adlayer of atomic Mo on Mo/Si-terminated tetragonal MoSi2(110), cell cross-section 1.25 nm^2 / RPBE//rev-vdW-DF2 (remark: not checked against measurements) / integral formation energy per adsorbate at 0.8 nm⁻², Mo(s) reference: 1.81 eV / integral formation energy per adsorbate at 16.8 nm⁻², Mo(s) reference: 0.66 eV